DFT results

Formula; Functional; Remark; ε(0)
amorphous Si86Zr14 oxynitride with 76% N; r²SCAN; a learned potential made the glass; 10.1
amorphous Ge15Te38S47; r²SCAN; a learned potential made the glass; 13.3
amorphous (La2O3)0.316(HfO2)0.579(ZrO2)0.105; r²SCAN; a learned potential made the glass; 22.0
amorphous (ZrO2)0.75(WO3)0.25; r²SCAN; a learned potential made the glass; 19.6